Simulation summary

amorphous SiO2 surface with an OH density of 4.1 nm⁻², reaction O-H* + O-PCl2* → (O)2PCl* + HCl (later ligand exchange; following O-H* + PCl3 → O-PCl2* + HCl; the grafted P is bonded to one O of the surface), periodic surface cell, 1.45 nm²; RPBE//r²SCAN+rVV10 (remark: r2SCAN+rVV10 missed its lab check on barriers; one patch of a glass that a learned potential made); energy barrier 0.96 eV; reverse barrier from the adsorbed products 1.14 eV
bare InP(110) surface, reaction CBr4(g) → CBr3* + Br* (dissociative adsorption; CBr3 goes to the P atom and Br to the In atom) at two top atoms that face each other across a trough (bare In and bare P), periodic surface cell, 1.47 nm²; HSE06-D3(BJ)//r²SCAN+rVV10 (remark: r2SCAN+rVV10 missed its lab check on barriers); activation energy (largest minimum-to-saddle rise) 0.71 eV; ΔE‡ measured from the infinitely separated reactants -0.16 eV; overall reaction barrier, maximum energy rise from any state to a subsequent state 0.71 eV